{"formula": "Li2Lu2STe3", "sg": "C2, no. 5", "xc": "r2SCAN meta-GGA", "average nearest-neighbor distance at the 4-coordinate Lu site [Å]": 2.801}
{"formula": "Ag2LuGaSe2Te2", "sg": "C2, no. 5", "xc": "HSE06 hybrid DFT", "average nearest-neighbor distance at the 4-coordinate Lu site [Å]": 2.796}